PbSi5Ge6 (No. 8) by GGA-PBEsol => formation energy 0.10 eV per atom
NbVC (No. 156) by r²SCAN => cell volume per atom 12.5 Å³/atom
CuPt-ordered GaAlAs2 (No. 160) by GGA-PBEsol => theoretical widest DOS gap near the Fermi level E_F 0.816 eV, theoretical gap between the highest occupied and lowest unoccupied levels 0.816 eV
Sb3V3N8 (No. 146), C_N (next to 3 V), 1 out of 16 by PBE0 => theoretical gap between the highest occupied and lowest unoccupied levels 1.781 eV, M_tot per cell 1 μB, maximum spin magnetic moment on a single atom 0.324 μB
GeSiCSn (No. 156), (11-20) surface plane, thickness t = 3.8 Å by PBE+D3(BJ) => theoretical minimum direct band gap 0.760 eV
MoNi (No. 129) by EAM (force field) (remark: doubtful: it relaxed to a cell whose proportions differ from the given one's by over 8%) => cell volume per atom 13.8 Å³/atom
Na2CuO2 (No. 71), (010) surface plane, thickness t = 9.1 Å by r²SCAN => E_vac − E_F 3.25 eV
indium monobismuthide (InBi) (No. 129), (100) surface plane, thickness t = 9.8 Å by GGA-PBE => theoretical band gap 0.00 eV
HCdOCl (No. 186), (11-20) surface plane, thickness t = 9.1 Å by GGA-PBEsol => electron affinity (EA) 4.12 eV
Si2GeSn (No. 115), As_Ge, +2.4% (001) epitaxial strain, dopant fraction 1/8 by LDA => a-axis length 4.144 Å, unit-cell parameter c 5.609 Å, mean dopant–neighbour distance over the 4 closest atoms 2.477 Å, per-atom volume change ΔV/V_0 -0.367 %
Cd2HgZn5S8 (No. 6) by LDA => effective mass of electrons 0.14 m_0
boron monoarsenide (BAs), Ge_As in a sheet, 1 out of 16 by HSE06 (remark: doubtful: the run may have ended in a false, metastable or unconverged electronic or spin state) => theoretical widest DOS gap near the Fermi level E_F 0.518 eV, theoretical gap between the highest occupied and lowest unoccupied levels 0.000 eV, M_tot per cell 1 μB, maximum spin magnetic moment on a single atom 0.212 μB
Ti2NbCN2 (No. 38), Vac_Ti^× (site 1 of 4), 24-atom host supercell, chemical potentials taken from the elemental phases by SevenNet-l3i5 (machine-learned potential) => defect formation energy 4.12 eV
NiAl2, (001) film, approximately 12 Å in thickness, {001}-oriented with respect to the parent tetragonal axes by GGA-PBEsol => density of states N(E) averaged over approximately E_F ± 0.2 eV 0.492 states/eV per atom
ScTaO4 (C2/m), (001) surface, 19.5 Å film by GGA-PBEsol => surface energy per unit area 0.71 J/m2
Pt8GeSi3 (Pm) by GGA-PBE => formation energy -0.55 eV per atom
Au2Ag (No. 71), (010) surface plane, thickness t = 4.1 Å by GGA-PBEsol => density of states N(E) averaged over approximately E_F ± 0.2 eV 0.327 states/eV per atom
CoNiSi4 (No. 123), Fe_Ni, 1 out of 4 by GGA-PBEsol => density of states N(E) averaged over approximately E_F ± 0.4 eV 0.270 states/eV per atom
chlorargyrite (silver monochloride), (001) surface plane, thickness t = 13.6 Å by GGA-PBEsol => VBM depth below vacuum 5.31 eV [lab value: AgCl (Fm-3m): ionisation energy = 6 eV (photoemission threshold)]
cubic tungstia, N_O, doped with 4.17% nitrogen by r²SCAN => M_tot per cell 1 μB
sodium acid fluoride (NaHF2) (No. 140), H_i^×, 32-atom host supercell, chemical potentials taken from the elemental phases by TPSS (remark: doubtful: it includes the strain energy of another functional's geometry) => defect formation energy 5.31 eV
zinc silicon nitride (ZnSiN2) (No. 166), (11-20) surface plane, thickness t = 7.1 Å by GGA-PBE (remark: doubtful: it includes the strain energy of another functional's geometry) => surface energy per unit area 1.98 J/m2
NbWSi4 (No. 12), (100) surface plane, thickness t = 8.0 Å by GGA-PBE => surface energy per unit area 2.04 J/m2
MnCoPt3Ni3 (No. 115), C_i^×, 32 atoms per supercell by LDA (remark: doubtful) => M_tot per cell 1.555 μB